{"compound": "cesium indium telluride CsIn5Te8", "space_group": "I-4m2, tetragonal", "method": "r2SCAN meta-GGA", "enthalpy of formation [eV/atom]": -0.59}
{"compound": "Co3H2O10P2", "space_group": "P-1, triclinic", "method": "r2SCAN+U", "mean atomic volume [Å^3/atom]": 9.6}
{"compound": "calcium copper iodide CaCuI3", "space_group": "P-3m1, trigonal", "method": "r2SCAN+rVV10", "density ρ [g/cm^3]": 4.70, "decomposition energy (negative if stable) [meV atom⁻¹]": 26, "cohesive energy of the solid [eV/atom]": 3.30}
{"compound": "barium aluminum neptunium nitride BaAlNpN3", "space_group": "Cmcm, orthorhombic", "method": "r2SCAN meta-GGA", "largest atomic magnetic moment [Bohr magnetons]": 2.64, "volume magnetization μ_0M [T]": 0.00, "ferromagnetic stabilization energy relative to the lowest competing magnetic order [meV per magnetic atom]": -1}
{"compound": "zinc thorium nitride ZnThN2", "space_group": "Pna21, orthorhombic", "method": "HSE06 hybrid DFT", "calculated E_g (direct) [eV]": 1.95}
{"compound": "In2SnTe4", "space_group": "I422", "method": "r2SCAN+rVV10", "enthalpy of formation [eV/atom]": -0.30}
{"compound": "AgAsSiTe", "space_group": "I212121, orthorhombic", "method": "r2SCAN+rVV10", "enthalpy of formation [eV/atom]": 0.00}
{"compound": "CaC2O4", "space_group": "P42/mnm", "method": "r2SCAN+rVV10", "net magnetization [μB per atom]": 0.00}